[DFT-PBE] Zr2TiSiO8 in I-4m2: electron effective mass m* = 1.61 m_0
[vdW-DF-C09] monoclinic Ge1 Mg2 O2 Se2 in Cm, No. 8: electron effective mass m* = 0.27 m_0
[BLYP] Al5YN6 in P4/mmm: electron effective mass m* = 0.18 m_0
[mBJ] monoclinic N2 O1 Si1 Zr1 in Cc, No. 9: electron effective mass m* = 2.53 m_0
[DFT-PBE] K2CdSiSe4 in I-4: electron effective mass m* = 0.28 m_0
[WC] tetragonal hafnium germanate in P-4m2, No. 115: electron effective mass m* = 0.25 m_0
[DFT-r2SCAN] defect chalcopyrite ZnGa2S4 in I-4, -2% biaxial strain in the (001) plane: electron effective mass m* = 0.25 m_0
[DFT-PBEsol] AlVO4 in I-4m2 (remark: doubtful): electron effective mass m* = 0.43 m_0
[DFT-r2SCAN] rhombohedral B1 Cd2 O6 V1 in R3, No. 146: electron effective mass m* = 1.23 m_0
[DFT-PBEsol] monoclinic La1 O7 Sc1 Si2 in C2, No. 5: electron effective mass m* = 2.00 m_0
[RPBE] CdHgMg2Se4 in Pmm2: electron effective mass m* = 0.12 m_0
[GLLB-SC] orthorhombic Ag2 Ba1 S4 Sn1 in I222, No. 23, [100], [010] shear strain component = +6.75%: electron effective mass m* = 0.35 m_0
[DFT-PBEsol] monoclinic titanium orthosilicate in C2/m, No. 12, +1.5% strain applied along the [010] axis: electron effective mass m* = 1.23 m_0
[DFT-PBE] nitratine (NaNO3) in R-3c, +0.5% uniaxial strain along [11-20]: electron effective mass m* = 2.40 m_0
[revPBE+D3(BJ)] trigonal Ga8 S3 Se3 Te2 in P3m1, No. 156: electron effective mass m* = 0.11 m_0
[WC] Ruddlesden–Popper Na2La2Ti3O10, under 8 GPa: electron effective mass m* = 0.55 m_0